RPBE on rescaled r2SCAN geometries gives brittle cleavage on a (100) plane containing an interstitial carbon layer in titanium nitride (TiN) (space group Fm-3m) (2.79 C per nm² or 1 per 4 primitive cells of the plane, neutral cell, cut between atomic planes 2.12 Å apart, with Ti and N outermost on both sides) (remark: not checked against measurements; on the face the guest exchanges with a host atom) an E_seg per C atom (bulk → relaxed cleavage surface, negative values weaken cohesion) of -3.64 eV, a relaxed (W_sep − W_sep,pure)/W_sep,pure of -78.2 % and a relaxed W_sep (total for the two surfaces) of 0.446 J m-2.

r2SCAN+rVV10 on r2SCAN geometries predicts that cleavage through a sheet of C on Al sites in the (10-10) plane of AlN (space group P63mc) (wurtzite structure, 1.62 C per nm² or 1 per 4 primitive cells of the plane, neutral cell, cut between atomic planes 1.79 Å apart, with Al and N outermost on both sides) (remark: not checked against measurements; may depend on the slab's thickness) has an E_seg per C atom (bulk → relaxed cleavage surface, negative values weaken cohesion) of -3.75 eV, a relaxed (W_sep − W_sep,pure)/W_sep,pure of -18.6 % and a relaxed W_sep (total for the two surfaces) of 4.27 J m-2.